Simulation summary

Compound; Symmetry; Theory; Result; experimental value
1T-NbSe2; P-3m1; rVV10; bulk elastic modulus 44 GPa; NbSe2 (P63/mmc): bulk modulus 41 GPa
HfTi3V8N4; I4mm; DFT (r2SCAN); "density 6.810 g/cc; average nearest-neighbor distance ⟨d_NN⟩ 2.140 angstrom; a-axis length 4.340 angstrom; c lattice constant 20.34 angstrom; ⟨d⟩ from the Hf site to its 5 NNs 2.165 angstrom"; -